Computed values

At the LDA level, P on the B site in LaNi4B (P-31m) (1 of 6 replaced) shows a density of electronic states g(E) within roughly 0.4 eV on either side of the Fermi level of 0.589 states/eV per atom.
According to r2SCAN+rVV10, a neutral native P interstitial in Al5P4Sb (I-4) (40-atom supercell, referenced to the pure elements) (remark: doubtful: it includes the strain energy of another functional's geometry) has a ΔE_f of 3.03 eV.
At the PBEsol level, Ru3Co2Ni (11-20) (P3m1) (t_film = 7.9 Å) shows a mean NN distance of 2.432 angstrom, a separation of the film's two opposite outermost atomic planes of 6.612 angstrom and a minimum interatomic distance of 2.327 angstrom.
According to LDA, AgCu9 (110) (P4/mmm) (t_film = 7.3 Å) has a work function Φ of 4.68 eV.
At the r2SCAN level, Tl2ZrCl4Br2 (C2/m) shows a directional harmonic mean hole mass ⟨1/m_h*⟩⁻¹ of 1.572 m0.
According to PBEsol, Ag on the Pd site (site 1 of 5) in NbMnPd14 (P4/mmm) (1 of 28 replaced) has a density of electronic states g(E) within roughly 0.4 eV on either side of the Fermi level of 0.997 states/eV per atom, a spin polarisation of the electronic states near the Fermi level of 0.26 %, a total magnetization of the cell of 8.837 μ_B and a maximum local spin moment of 3.844 μ_B.
According to PBEsol, a thin (100)-oriented layer of Cd2HgTe3 (thickness ≈ 14 Å, indexed as {11-20} in the underlying hexagonal cell) has a theoretical minimum direct band gap of 0.977 eV.
At the LDA level, the (110) surface of Sc4ZrRu5 (P4/mmm) (9.0 Å film) shows a work function Φ of 4.33 eV.
According to HSE06, Cs2TaBr6 (110) (Fm-3m) (t_film = 7.5 Å) has a theoretical electronic band gap of 0.00 eV.
At the SOGGA level, WMnFeAl (110) (F-43m) (t_film = 8.2 Å) (remark: doubtful: it includes the strain energy of another functional's geometry) shows a surface formation energy of 3.25 J m-2.
At the r2SCAN+SOC level, Au6Cu (P4/mmm) shows a density of electronic states g(E) within roughly 0.4 eV on either side of the Fermi level of 0.265 states/eV per atom.
According to HSE06, Ra on the Fr site in FrScSe2 (P6_3/mmc) (1 of 8 replaced) (remark: doubtful) has a maximum local spin moment of 0.027 μ_B.
At the LAK level, P substituting for S in CdHgC4N4S4 (I-4) (12.5% P) shows a total magnetization of the cell of 1 μ_B and a maximum local spin moment of 0.378 μ_B.
At the PBEsol level, the (11-20) surface of W2MoSiC4 (P3m1) (6.2 Å film) (remark: doubtful: the cell isn't fully relaxed) shows a density of electronic states g(E) within roughly 0.2 eV on either side of the Fermi level of 0.351 states/eV per atom.
According to SevenNet-0 (machine-learned potential), HfTi3Cr2Si4 (Amm2) has a Hill shear modulus of 58.19 GPa, an isotropic Young's modulus in the Voigt–Reuss–Hill (VRH) scheme of 156.3 GPa, a frequency of the highest optical mode at Γ in the computed cell of 503.3 1/cm, a VRH Poisson's ratio of 0.343, an aggregate compressional wave velocity V_P of 6.337 km/s and a v_t (polycrystal) of 3.099 km/s.
According to RPA@r2SCAN, Ni4BC (I422) has a mixing enthalpy with respect to I4/mcm Ni2B and I4/mcm Ni2C of 0.417 meV atom⁻¹.